Computed values

## TaMoSe2Te2 [P3m1, #156], bromine incorporated on the tellurium sublattice (BrTe) (site 1 of 4), 1 out of 12
HSE results
electronic DOS in a window of about ±0.4 eV centered on the Fermi energy: 0.297 states/eV per atom
spin polarisation in the vicinity of the Fermi level: -10.74 %